Computed values

At the r²SCAN level, a Hf-for-Pb substitution (Hf_{Pb}) in orthorhombic PbZrO3 (site 4g, CN = 4 (O), d_avg = 2.50 Å) shows a Bader charge of the Hf atom (defect charge +2) of 2.70 e, a Bader charge of the Hf atom (defect charge 0) of 2.67 e and a Bader charge of the Hf atom (defect charge -1) of 2.67 e.
According to optB88-vdW//rev-vdW-DF2, the reaction CoCl* → Co* + Cl* on the Co/Si-terminated CoSi2(110) surface (remark: the same calculation in rev-vdW-DF2 missed its lab check) has an activation barrier from the adsorbed reactant of 0.00 eV.
According to r²SCAN+rVV10 on rescaled rev-vdW-DF2 geometries, In-for-N substitution at one site 4.3 Å below the TiN(100) surface (remark: the same calculation in rev-vdW-DF2 missed its lab check on pure metals; run without spin, though it may be magnetic) has a substitution energy (In taken from gaseous InH3 minus 3/2 H2, N returned to gaseous NH3 minus 3/2 H2) of 9.15 eV.
According to HSE06, a Sc-for-Al substitution (Sc_{Al}) in sapphire (Al2O3) (global-minimum configuration found for each charge state) (remark: not checked against measurements) has a transition level above valence band (0/-1) of 7.67 eV, a pressure coefficient of the transition level's height above the valence band (0/-1) of 18 meV/GPa and a pressure coefficient of the transition level's depth below the conduction band (0/-1) of 33 meV/GPa.
At the PBEsol on HSE06 geometries level, O on P's site next to interstitial H in zinc-blende GaP in F-43m (charge +1, spin 1/2, about Cs symmetry, nucleus: P with 4 Ga at 2.34 to 2.36 Å, 2.34 Å from the atom with the most spin) (remark: this charge is never the stable one; the isotropic part lacks core polarization; in a test radical the isotropic part was over 25% off the all-electron value) shows an isotropic ³¹P hyperfine coupling a of 30.5 MHz and an axial ³¹P hyperfine coupling b (A∥ = a + 2b) of 12.1 MHz.
According to r²SCAN+rVV10//rev-vdW-DF2, the reaction Ni(dmap)2* → Ni(dmap)* + dmap* on Ni/Si-terminated NiSi(111) precovered with 3.9 I per nm² (1.54 nm² cell, dmap: 1-dimethylamino-2-propoxide) (remark: the same calculation in rev-vdW-DF2 missed its lab check on clean surfaces' barriers; the clean surface was searched harder than the layer) has an energy of the transition state less that on the clean surface, both relative to the gas of 1.09 eV.
According to r²SCAN+rVV10, the etch step (*O)2Si(OH)2 + H2O(g) → (*O)Si(OH)3 + *OH (H2O breaking the Si-O back bond; once the site has reacted with 1 H2O) on amorphous Si2N2O with 1.7 NH2, 3.4 OH and 3.4 NH per nm² (at the Si that starts bonded to O at 1.60, O at 1.63, O at 1.63 and O at 1.63 Å, whose 1.60 Å bond breaks, 1.18 nm² cell) (remark: one patch of a glass that a learned potential made; one site of one small amorphous model; the surface is metastable, as it has a lower form) has a Hirshfeld charge of the reacting H atom (at the transition state) of 0.11 e.
At the r²SCAN level, an O atom (bonded to 2 In and 1 Ga; 2.83 Å from the defect) at an O vacancy holding two H (charge 0; as two H on metals; the missing O was bonded to 2 In and 2 Ga; nearest metals Ga at 2.2 Å, Ga at 2.2 Å, In at 2.3 Å, In at 2.8 Å and In at 3.4 Å) in amorphous In-Ga oxide (In:Ga = 1:1) (remark: such values missed their lab check; a learned potential made the glass) shows a quadrupole coupling C_Q of ¹⁷O of 5.58 MHz and a field-gradient asymmetry η of 0.32.